Computed values

rutile titania (P42/mnm, tetragonal), Tc dopant on a Ti site, charge -2, spin 3/2, about Cs symmetry, nucleus: Ti with 6 O at 1.87 to 2.02 Å, 3.56 Å from the atom with the most spin / r2SCAN on HSE06 geometries (remark: hardly checked against measurements for such a metal; this charge is never the stable one; much of the isotropic part may be the PAW potential's error; the orbital term is left out, and may be large; in a test radical the isotropic part was over 25% off the all-electron value) / ⁴⁷Ti isotropic hyperfine coupling constant: 0.05 MHz